Simulation summary

[CCSD(T)//ωB97X-D3(BJ)] gas-phase dissociative electron attachment e⁻ + AsH(NMe2) → AsH⁻ + NMe2 (remark: not checked against measurements): thermochemical onset at 0 K = 1.30 eV